Within rev-vdW-DF2, Ge2VSbTe5 in #156 is found to have a volume of 27.8 Å³ per atom. Within PBE, pyrite-type silicon diphosphide is found to have a calculated band gap of 0.00 eV. When SiP2 (phase not stated) is measured, the band gap is 2.0 eV. TaNbP2 in #44 (applied [010]–[001] shear of +1.5%) was studied in LAK, where its energy relative to the unstrained cell equals 1.115 meV/atom and its shear stress equals 1.513 GPa. Within PBEsol, rock-salt titanium mononitride is found to have a density of states within about 0.2 eV of the Fermi level of 0.390 states/eV per atom and a mean Fermi velocity of 7.523 10⁵ m/s.